DFT results

BeGeAs2 (110) (No. 122), thickness t = 15.3 Å by PBEsol → theoretical electronic band gap 0.20 eV
LiYBr4 (P2/m) by HSE06+D3 → theoretical electronic band gap 4.31 eV
Y4InS3 (I4/mmm) by WC → theoretical electronic band gap 0.00 eV
Zr2Ir2FeCo (No. 12) by r2SCAN → theoretical electronic band gap 0.00 eV
Sr3SeTe2 (No. 71) by mBEEF → theoretical electronic band gap 2.51 eV
IrAl3 (Pnma), (110) surface, 7.8 Å film by rMS-RPBEl → theoretical electronic band gap 0.00 eV
Sc2Rh6B (111) (No. 225), thickness t = 4.6 Å by HSEsol → theoretical electronic band gap 0.00 eV
SrBaCdPbTe4 (No. 2) by HSE06 → theoretical electronic band gap 0.85 eV
Ta2RuNiSi2 (No. 160) by r2SCAN+rVV10 → theoretical electronic band gap 0.89 eV
Ba4AgIn (101) (No. 123), thickness t = 15.9 Å by PBEsol → theoretical electronic band gap 0.00 eV
Sn2HgS3 (I4/mmm) by vdW-DF-cx → theoretical electronic band gap 0.00 eV
LaNi2In (11-20) (No. 166), thickness t = 4.4 Å by r2SCAN → theoretical electronic band gap 0.00 eV
BaSr4Ca8 (100) (No. 12), thickness t = 6.3 Å by LDA → theoretical electronic band gap 0.00 eV
AgIn4 (100) (No. 87), thickness t = 3.4 Å by HSE06 → theoretical electronic band gap 0.00 eV
ordered In0.8Al0.2P0.8As0.2 (No. 119) by HSE03 → theoretical electronic band gap 1.41 eV
Hg2ZnSe3 (P3m1) by TASK → theoretical electronic band gap 0.37 eV
Rh2Pd7 (10-10) (No. 162), thickness t = 4.1 Å by HSE06 → theoretical electronic band gap 0.00 eV
ordered In0.75Ga0.25As0.25P0.25Sb0.5 (No. 38) by PBEsol → theoretical electronic band gap 0.00 eV
Ta2Pt3S2Se8 (No. 12) by MS0 → theoretical electronic band gap 0.00 eV
HfSnS4 (No. 26), 2D slab, 3L by HSE06+D3 → theoretical electronic band gap 1.23 eV
ordered ZrS0.2Se1.8 (No. 8) by HSE06+D3(BJ) → theoretical electronic band gap 0.98 eV
BaAl2S4 (No. 125) by r2SCAN0 → theoretical electronic band gap 5.90 eV; vs observed: BaAl2S4 (cubic, Pa-3): band gap = 4.1 eV
Sn4GeSe5 (I4), (100) surface, 13.9 Å film by HSE06 → theoretical electronic band gap 0.63 eV
Ni3Bi2Te2, slab cut parallel to the (001) plane, ca. 12 Å thick, in the ordered crystal's own setting, outermost Bi sites occupied by Sb by HSE06 → theoretical electronic band gap 0.00 eV